[DD-PBE0 on HSE06 geometries] monoclinic HfO2 (space group P2_1/c), complex formed by an oxygen-site vacancy and lanthanum incorporated on the hafnium sublattice, charge +2, spin 1/2, on the O site with 3 Hf at a mean 2.08 Å, about C1 symmetry, nucleus: O with 3 Hf at 2.13 to 2.59 Å and 1 O at 2.39 Å, with the most spin: isotropic hyperfine parameter a for ¹⁷O = -46.5 MHz, electron–nuclear dipolar coupling constant T for ¹⁷O (A∥ = A_iso + 2T) = -108 MHz, nuclear quadrupole coupling constant of ¹⁷O = -11.0 MHz, Voronoi atomic spin population ρ = 0.699 electrons